Calculations on the (0 0 1) face of MoCo₂B₄ (Immm) (6.2 Å film) with MACE-MPA-0 (machine-learned potential) yield a surface formation energy of 2.46 J m-2. With PBEsol, we obtain for a vanadium atom occupying a Nb lattice site (site 5 of 7) in ordered Ta₀.₁₂₅Nb₀.₈₇₅N (Pmm2) (14.3% V) a density of states within about 0.4 eV of the Fermi energy of 0.239 states/eV per atom. With PBE, we obtain for the (1 0 0) face of Cd₃SSeTe (Imm2) (4.4 Å film) an average nearest-neighbor distance ⟨dNN⟩ of 2.579 Å, a z_max − z_min of the slab's atomic positions of 4.343 Å and a separation of the closest pair of atoms of 2.476 Å. Calculations on Cd10SeSTe8 (Pm) with PBE (remark: doubtful: it relaxed to a cell whose proportions differ from the given one's by over 8%) yield a theoretical band gap of 0.32 eV. Calculations on the (0 1 0) face of ordered PtSe₀.₅Te₁.₅ (Cm) (4.0 Å film) with PBEsol yield an average nearest-neighbor distance ⟨dNN⟩ of 2.520 Å, a z_max − z_min of the slab's atomic positions of 3.341 Å and a separation of the closest pair of atoms of 2.446 Å. With PBE, we obtain for a Mo atom occupying a vanadium lattice site (Mo_V) in sulvanite Cu₃VS₄ (P4̄3m) (1 in 4) an energy of substitution of 1.97 eV. Calculations on ordered Al₂Zr₀.₅Ti₀.₅O₅ (Amm2) with rigid-ion Morse (force field) yield a G_Hill of 80.26 GPa, a Young's modulus (Voigt–Reuss–Hill average) of 212.5 GPa, a max. Γ phonon freq. (computed cell) of 1066 cm⁻¹, a Poisson's ratio from the Hill-averaged bulk and shear moduli of 0.324, a longitudinal acoustic velocity (polycrystalline average) of 8.830 km s⁻¹ and a shear sound speed (polycrystalline) of 4.507 km s⁻¹. As measured, InTe (I4/mcm) has a formation enthalpy of -17.2 kcal/mol (298 K). With TPSS, we obtain for InTe (Pnnm) (remark: doubtful: it includes the strain energy of another functional's geometry) a formation enthalpy of -0.26 eV/atom. Calculations on a 2D sheet of ordered CrSe₀.₅Te₀.₅ (P4mm) (3 layers) with rev-vdW-DF2 yield a theoretical band gap of 0.00 eV. Calculations on the (1 0 0) face of YPt₂Si₂ (P4/nmm) (6.3 Å film) with rev-vdW-DF2 yield a density of states within about 0.2 eV of the Fermi energy of 0.710 states/eV per atom. With r²SCAN, we obtain for a neutral O vacancy (site 2 of 3) in Ba3Zr2O7 (I4/mmm) (24-atom cell) a mean radial displacement of the defect's first coordination shell (positive outward) of 0.041 Å and a greatest distance moved by any host atom of 0.041 Å. Calculations on a neutral native N interstitial (Nᵢ) in Ga₂Al₂N₃As (Cm) (32-atom cell, from the pure elements) with r²SCAN (remark: doubtful: it includes the strain energy of another functional's geometry) yield a defect formation enthalpy ΔHf of 1.68 eV. With r²SCAN, we obtain for a Se atom occupying a S lattice site (Se_S) in Pd₄S (P4̄2₁c) (1 in 8) a density of states within about 0.4 eV of the Fermi energy of 0.547 states/eV per atom. Calculations on Ga₄Al₂AsP₅ (P1) with PBEsol+D3 yield a directionally averaged hole effective mass (harmonic mean) of 0.294 m_e and a mixing enthalpy with respect to Cc Ga₂AlP₃ and Cc Ga₂AlAs₃ of 4.297 meV per atom. Calculations on the (112̄0) face of hexagonal close-packed Os (12.4 Å film) with r²SCAN yield a surface formation energy of 4.47 J m-2. With vdW-DF, we obtain for the neutral Zn vacancy (V_Zn) (site 6 of 6) in ordered Mg₀.₂₅Zn₀.₇₅O (P3m1) (48-atom cell) (remark: doubtful: the moment doesn't fit the electron count, so bands are partly filled on this k-mesh) a net spin magnetization integrated over the cell of 1.732 μB and a max. atomic spin moment ms of 0.412 μB.